DFT results

Task: estimate the PET-MAD-S 1.6 (machine-learned potential) result for tetragonal BiAgCs₂I₄Br₂ (I4/mmm, No. 139) (remark: doubtful: the cell and its end members may not have kept one structure).
Answer: ΔH_mix relative to Cs₂AgBiBr₆ (Fm3̄m) and Cs₂AgBiI₆ (Fm3̄m) 4.473 meV/atom

Task: estimate the PET-MAD-S 1.6 (machine-learned potential) result for tetragonal BiAgCs₂I₅Br (I4mm, No. 107) (remark: doubtful: the cell and its end members may not have kept one structure).
Answer: ΔH_mix relative to Cs₂AgBiBr₆ (Fm3̄m) and Cs₂AgBiI₆ (Fm3̄m) 4.099 meV/atom